## In₃Ca₉O₂ (No. 164), Ge replacing In (Ge_In) (site 2 of 2), 1-in-6 replacement
PET-MAD-S 1.6 (machine-learned potential) results
energy of substitution: -0.29 eV